Computed values

Q: What does PBE0-D3(BJ) on a saddle from the learned potential OrbMol-v2 give for the gas-phase conversion of TaI5 to Ta(HCOO)I4 via protonolysis by HCOOH with release of HI (remark: not checked against measurements; DFT didn't confirm this saddle)?
A: The transition-state electronic energy relative to the separated reactants (singlet path) is -5.8 kJ/mol.

Q: What does transition-state theory on r2SCAN+rVV10 give for the reaction SiH3(NSi2H6) → SiH2(NSi2H6)* + H* at a full inhibitor layer of aniline (bound by aniline → C6H6N* + ½ H2; 2.0 per nm²) on bare W(110) (1.48 nm² cell, gas at 10 Pa) (remark: not checked against measurements; from a constrained structure, not a true saddle; with estimated vibrations)?
A: The log10 of the reaction probability per collision (250 °C) is 0.0.

Q: What does r2SCAN+rVV10 give for wurtzite AlN co-doped with Ca (16.7% of cation sites) and Si (16.7% of cation sites) ((0001) film at +1% biaxial strain, one quasi-random Al32Ca8Si8N48 cell)?
A: The effective coordination number of N is 3.3 and the mean bond length of N is 1.877 Å.

Task: estimate the GGA-PBEsol result for the band of the bend of OH bonded to Si (mixed with the motion of the slab's own bonds; the 2nd highest in wavenumber of 3 such; one mode per cell) at the reacting site before the step Hf-O-H* + HfCl4 → Hf-O-HfCl3* + HCl (earlier: HfCl4 binds at O-H and loses Cl as HCl, then H2O replaces the grafted group's Cl with OH, releasing HCl (three times)) on α-cristobalite SiO2(101) with 4.9 single silanols per nm² (1.6 nm² cell) (remark: not checked against measurements).
Answer: infrared intensity (per cell, field normal to the surface) 5.0 km/mol

Q: What does harmonic transition-state theory on r2SCAN+rVV10//rev-vdW-DF2 give for CCH2CH2CCCH2CHC* → CH2CCCH2CHC* + CH2C* on Ir(211) (remark: the same calculation in rev-vdW-DF2 missed its lab check on barriers)?
A: The log10 of the forward rate constant in s⁻¹ (200 °C) is -4.9, the log10 of the forward rate constant in s⁻¹ (300 °C) is -1.5, the log10 of the forward rate constant in s⁻¹ (400 °C) is 0.8 and the log10 of the backward rate constant in s⁻¹ (300 °C, per site at unit coverages) is -2.7.

Q: What does ωB97M-V//ωB97X-D3(BJ) give for gaseous NiCp2 (name: bis(cyclopentadienyl)nickel)?
A: The ground-state spin multiplicity is 3.

Q: What does r2SCAN+rVV10 give for a free-standing (0001) film of 8 cation layers cut from α (corundum, R-3c) Al2O3 (indexed on a 4.8 × 4.8 × 13.0 Å cell, with 1 × (O added as a peroxide) on each face per 20 Å² cell) (remark: not checked against measurements)?
A: The mean cation Bader charge in cation layer 1 (counted from the surface, mean of both faces) is 2.49 e, the mean cation Bader charge in cation layer 2 (counted from the surface, mean of both faces) is 2.52 e, the mean cation Bader charge in cation layer 3 (counted from the surface, mean of both faces) is 2.52 e and the mean cation Bader charge in cation layer 4 (counted from the surface, mean of both faces) is 2.52 e.

Task: estimate the r2SCAN+rVV10 result for HfO2 in the polar orthorhombic Pca2_1 phase ((001) film at +1% biaxial strain, lowest unconstrained path found for polarization reversal in 32 formula units) (remark: not checked against measurements).
Answer: switching barrier 40.4 meV per formula unit

Task: estimate the RPBE//rev-vdW-DF2 result for dissociation of adsorbed SiF4 into adsorbed SiF3 and an adsorbed F atom on Si-terminated PtSi(011) (axes b < a < c).
Answer: energy of the transition state relative to the gas-phase reactant 1.15 eV

Q: What does rev-vdW-DF2 give for the surface reaction HCN_ads → CH_ads + N_ads on Ru(0001) with 5.9 × 10¹⁴ cm⁻² of preadsorbed N (1.02 nm² cell) (remark: the barrier may be too high, as the path starts above the reactants' lowest state)?
A: The C-N distance in the transition state (breaking bond) is 1.87 Å, the magnitude of the transition state's imaginary frequency (rigid slab) is 434 cm-1, the net Bader charge on the adsorbate in the transition state is -0.94 e and the zero-point correction to the forward barrier is -0.05 eV.

Q: What does PBE0-D3(BJ)//ωB97X-D3(BJ) give for the gas-phase dissociative ionization e⁻ + FeCp(OH) → FeCp + OH⁺ + 2 e⁻ (remark: not checked against measurements; a ground state's spin is unsure)?
A: The thermochemical threshold energy at 0 K is 17.33 eV.

Q: What does optB88-vdW//rev-vdW-DF2 give for CH2NH adsorbed on Si-terminated ZrSi2(021) (axes c < a < b) (remark: the same calculation in rev-vdW-DF2 missed its lab check on binding energies)?
A: The harmonic free energy of adsorption at 10 Pa (200 °C) is -0.54 eV, the harmonic free energy of adsorption at 10 Pa (300 °C) is -0.26 eV and the harmonic free energy of adsorption at 10 Pa (400 °C) is 0.01 eV.

Task: estimate the ωB97M(2)//PBE0-D3(BJ) result for the gas-phase reaction Zn(acnac)2 → Zn(acnac) + acnac (acnac: 4-methylamino-3-penten-2-onato) (remark: not checked against measurements).
Answer: bond dissociation enthalpy at 298 K 414.4 kJ/mol

Q: What does harmonic transition-state theory on r2SCAN+rVV10//rev-vdW-DF2 give for the reaction HCN* → CN* + H* on Al/Sc-terminated Al3Sc(111) (remark: the same calculation in rev-vdW-DF2 missed its lab check on barriers)?
A: The log10 of the forward rate constant in s⁻¹ (200 °C) is 1.6, the log10 of the forward rate constant in s⁻¹ (300 °C) is 3.7, the log10 of the forward rate constant in s⁻¹ (400 °C) is 5.1 and the log10 of the reaction probability per collision from the gas (300 °C) is 0.0.

Task: estimate the r2SCAN ΔSCF on r2SCAN+rVV10 geometries result for a surface Rh atom (bonded to 9 Rh, and to Br of the adsorbate; level with the adsorbate-free surface's top heavy atom; one of 3 alike) beside reacted HBr (split into Br (on Rh) and H (on Rh)) on clean (111) surface of rhodium (coverage 1.01 per nm²) (remark: other products may be lower).
Answer: core-level Rh 3d5/2 binding energy (from the Fermi level, calibrated to one measured line) 306.88 eV, core-level Rh 3d5/2 binding-energy shift (relative to the substrate's own line) -0.34 eV, initial-state part of the Rh 3d5/2 shift (relative to the substrate's own line) -0.41 eV and final-state (screening) part of the Rh 3d5/2 shift (relative to the substrate's own line) 0.07 eV

Task: estimate the r²SCAN result for an O atom (bonded to 3 Ga and 1 Zn; to 2 Ga and 1 Zn without the defect; 2.51 Å from the defect) at an O vacancy holding two H (charge 0; as two H on metals; the missing O was bonded to 2 Ga and 1 Zn; nearest metals Ga at 1.9 Å, Ga at 2.0 Å, Zn at 2.2 Å, Ga at 3.1 Å and Ga at 3.2 Å) in amorphous In-Ga-Zn oxide (In:Ga:Zn = 1:3:2) (remark: such values missed their lab check; a learned potential made the glass).
Answer: quadrupole coupling C_Q of ¹⁷O -4.29 MHz and field-gradient asymmetry η 0.64